| formula | space group | theory | atomic volume [Å^3/atom] |
|---|---|---|---|
| TiCrMnC | P4/nmm | r2SCAN meta-GGA | 12.0 |